Computed values

Compound & Symmetry & Theory & Mean atomic volume [A^3/atom] \\
\hline
V$_{2}$SbS$_{4}$Cl$_{3}$ & P3 & r2SCAN & 25.3 \\
CaFe(CN)$_{2}$ & R$\bar{3}$m & r2SCAN & 15.6 \\
Bi3Ga3Cr2O12 & Ia-3d & r2SCAN+U & 12.3 \\
Na$_{3}$Mn$_{2}$Sb$_{3}$O$_{12}$ & R3 & r2SCAN+U & 12.3 \\
Rb$_{3}$FeO$_{3}$ & C2/m & r2SCAN+rVV10 & 19.5 \\
Ba$_{2}$Cu$_{5}$O$_{6}$Br$_{2}$ & Imm2 & r2SCAN+rVV10 & 19.4 \\
LiOH·3H$_{2}$O & Pm & r2SCAN+D4 & 6.5 \\
YbNiH$_{6}$ & R$\bar{3}$m & r2SCAN & 7.8 \\
RbBa$_{2}$Nb$_{3}$O$_{10}$ & P4/mmm & r2SCAN & 15.4 \\
B$_{2}$PN & I$\bar{4}$2d & r2SCANh & 8.6 \\
W$_{2}$MnRuP$_{4}$ & Pc & r2SCAN & 14.2 \\
CsTl$_{2}$TaS$_{4}$ & P$\bar{4}$2c & r2SCAN & 31.7 \\